Q: What does transition-state theory on optB88-vdW//r²SCAN+rVV10 give for the reaction MoF6 → MoF4* + F* + F* on bare Mo(110) slab (A = 1.12 nm², P = 10 Pa) (remark: r2SCAN+rVV10 missed its lab check on sticking probabilities; an upper limit; no saddle was found)?
A: The log10 γ (γ = reaction probability per collision) at 250 °C is 0.0.

Task: estimate the ωB97M-V//r²SCAN+rVV10 result for HCHO adsorbate on a hydroxylated TiO2(001) anatase surface with a terminal OH coverage of 4.7 per nm² (non-dissociative adsorption, θ = 0.78 nm⁻²) (remark: not checked against measurements; the real surface's reconstruction is left out; at best metastable, as a reacted form is lower in r2SCAN+rVV10).
Answer: adsorption energy, negative when adsorption is favourable -0.48 eV